Computed values

With r2SCAN, we obtain for B2 CdSr a mean Bader charge (Sr) of 1.26 e and a mean Bader charge (Cd) of -1.26 e.
Calculations on Ba2In3Al4Sn (P-4m2) with r2SCAN yield a nearest neighbours (In–Al) of 2.74 Å, a nearest neighbours (Al–Sn) of 2.85 Å and a nearest neighbours (Ba–In) of 3.69 Å.